First-principles data

Formula; Symmetry; Case; Functional; Remark; ΔHf [eV atom⁻¹]; measured
Ca3RhCu; No. 59; -; HSE06; doubtful: it includes the strain energy of another functional's geometry; -0.24; -
Nb4Mn5Al; No. 123; -; MACE-MPA-0 (machine-learned potential); -; -0.18; -
Ba2Ca2MnCoN4; Cm; -; PBEsol; -; -0.70; -
CsK2At3; No. 164; -; SCAN+rVV10; doubtful: it includes the strain energy of another functional's geometry; -1.66; -
VGe2; No. 180; -; HSE06; doubtful: it includes the strain energy of another functional's geometry; -0.18; -
SrLaIr2Ga2; P-3m1; -; SevenNet-0 (machine-learned potential); -; -0.64; -
BaMn2C2; No. 139; -; r²SCAN-L; doubtful: it includes the strain energy of another functional's geometry; -0.17; -
FrAsH; C2/m; -; PBEsol; -; -0.25; -
In4S3Se3; No. 6; sheet, layer count 1; PET-OMat-S+D3(BJ) (machine-learned potential); -; -0.50; -
SiO2; No. 19; -; r²SCAN+D3(BJ); doubtful: it includes the strain energy of another functional's geometry; -3.06; SiO2 (alpha, P3121): formation enthalpy -3.1471 eV/atom (298 K)
L12 TbTl3; -; -; PET-OMat-S (machine-learned potential); not the ground state; -0.27; formation enthalpy -34.08 kcal/mol (AuCu3 type, 298 K, DTA)
Y2Zr2N3; No. 12; -; PBEsol; -; -1.65; -
Ta4NbC4; No. 87; -; r²SCAN+SOC; -; -0.75; -
LaYCd6; No. 123; -; vdW-DF-cx; doubtful: it includes the strain energy of another functional's geometry; -0.32; -
CaPtO3; No. 182; -; HSE06; -; -1.58; -
pyrite IrS2; -; -; HSE06; doubtful: it includes the strain energy of another functional's geometry; -0.38; IrS2 (Pnma): formation enthalpy -138 kJ/mol
MgSc2MnO6; No. 148; -; HSE06; -; -2.87; -
W5Ag; No. 65; -; r²SCAN+SOC; -; 0.48; -
CaMgNbN3; No. 5; -; WC; doubtful: it includes the strain energy of another functional's geometry; -1.15; -
La2Pd4As3Te; P-4m2; -; PET-OMAD-S (machine-learned potential); doubtful: it relaxed to a cell whose proportions differ from the given one's by over 8%; -0.90; -
Yb2Co3NiSi4; No. 21; -; r²SCAN; -; -0.68; -
Sr4Pd4Au4As4BiSb3; No. 107; -; r²SCAN+SOC; doubtful: it includes the strain energy of another functional's geometry; -0.68; -
Si3C2Ge; No. 8; -; HSE06; doubtful: it includes the strain energy of another functional's geometry; 0.33; -
LiRaAgAs2; No. 119; -; PBEsol; -; -0.65; -
BaSr2Mg3O6; No. 5; -; WC; -; -2.77; -
Mg2Y3Ag; No. 123; -; r²SCAN; -; -0.19; -
Cr2Hf2C3; No. 160; -; SOGGA; doubtful: it includes the strain energy of another functional's geometry; -0.41; -
Sc6As2SeS; No. 6; -; r²SCAN; -; -1.43; -
YLuCl2Br4; No. 5; -; LAK; doubtful: it includes the strain energy of another functional's geometry; -2.40; -
Rb2Li2ZnCdSe4; No. 21; -; r²SCAN; -; -1.24; -
Au3In4Bi3; No. 156; -; PET-MAD-S 1.6 (machine-learned potential); -; -0.07; -
V3Ru5; No. 55; -; r²SCAN+SOC; -; -0.29; -